Calculated properties

DFT (r2SCAN) gives a dilute Pd impurity in cubic Rh$_{3}$Ru (Pm-3m) a heat of solution of palladium on the ruthenium sublattice of -0.27 eV, a ΔH$_{sol}$(Pd on Ru site) at saturation of -0.27 eV and a misfit volume of substitutional palladium on the ruthenium sublattice of 1.4 Å^3.